At the HSE06 level, Sn2SiSeS3 [Cm] shows a calculated energy gap of 1.43 eV. At the HSE06 level, the (11-20) SnGaBaH surface [P3m1] (d_slab = 4.5 Å) shows a calculated energy gap of 0.81 eV. At the SevenNet-0 (machine-learned potential) level, the (110) face of lithia (Li2O) [P42/mnm] (d_slab = 9.1 Å) shows a surface formation energy of 0.49 J/m². According to HSE06, the (10-10) Ga3FeLa3Ge2 surface [P-62m] (d_slab = 12.3 Å) has a vacuum work function of 2.85 eV. According to TPSSh, Pb on the Fe site (PbFe) (site 2 of 2) in Fe2KRbSe4 [C2] (1 of 8 replaced) has a calculated largest energy gap near the Fermi level of 1.153 eV, a calculated E_LUMO − E_HOMO of 1.153 eV, a total spin moment ms of the cell of 4 Bohr magnetons and a highest spin moment of any atom of 3.500 Bohr magnetons. At the HSE06 level, the (10-10) RhMn5 surface [P-62m] (d_slab = 15.1 Å) shows a density of states within about 0.2 eV of the Fermi energy of 0.731 states/eV per atom. According to PBEsol, the (11-20) surface of ZnAlPS [R3m] (9.6 Å film) has a calculated lowest direct band-gap energy E_dir of 1.968 eV. According to PBEsol, a (110) film of ordered SrMg0.5Zn0.5 (ca. 8 Å thick) (remark: doubtful) has a density of states within about 0.2 eV of the Fermi energy of 1.150 states/eV per atom. According to PBEsol, GaRu [P4/mmm] (biaxially strained by -1.5% in the (001) plane) has a density of states within about 0.4 eV of the Fermi energy of 0.813 states/eV per atom. According to MS0, the (11-20) PtRh2Ir surface [R-3m] (d_slab = 4.1 Å) (remark: doubtful: it includes the strain energy of another functional's geometry) has a surface formation energy of 2.81 J/m². At the HSE06 level, a (100) film of TlHBr2 (≈7-Å-thick layer with the outermost Br substituted by I, indices in the ordered crystal's lattice basis) shows an E_vac − E_VBM of 6.31 eV. According to r²SCAN, Co on the Pt site (CoPt) in Ga4Pt2Ca3 [C2/m] (1 of 6 replaced) has an energy of substitution of 2.49 eV.